{"compound": "2H-tin disulfide", "system": "two-dimensional crystal, 1-layer slab", "experiment": "SnS2 (P-3m1): ionisation energy 6.44 eV (single crystal, 300 K, slight surface contamination, possible band bending, XPS)", "method": "PBE+D3(BJ)", "ionisation energy [eV]": 6.76}
{"compound": "(110)-oriented Fe3CoNi2 surface", "space_group": "Pmmm", "system": "4.1 Å slab", "method": "DFT-PBE", "density of states N(E) averaged over approximately E_F ± 0.2 eV [states/eV per atom]": 0.948, "spin polarisation of the electronic states near the Fermi level [%]": -67.33, "maximum spin magnetic moment on a single atom [Bohr magnetons]": 2.879}